Calculated properties

Calculations on Fe(110) with a ferroelectric orthorhombic ZrO<sub>2</sub>(110) overlayer with r2SCAN+rVV10 (remark: this method missed its lab check) yield an electronic permittivity of the film along the normal of 5.12.

With r2SCAN+rVV10, we obtain for Mo(100) with a tetragonal HfO<sub>2</sub>(001) (distorted by relaxation) overlayer (remark: this method missed its lab check) an electronic permittivity of the film along the normal of 4.53.